Simulation summary

m-ZrO<sub>2</sub> (P21/c), in-plane cell vectors of the polar phase's (001) plane scaled by +1% biaxial strain, own orientation of lowest energy; DFT-PBEsol (remark: not checked against measurements); calculated energy gap 3.60 eV
Re at the Σ3 (111)[1-10] symmetric tilt grain boundary in bcc Mo, one solute atom per 0.69 nm²; RPBE (remark: only its sign in r2SCAN was checked against measurements); effect of solute on work of separation, per solute atom, Rice-Wang (positive = cohesion-enhancing, negative = embrittling), ground-state solute site on either fracture surface 0.20 eV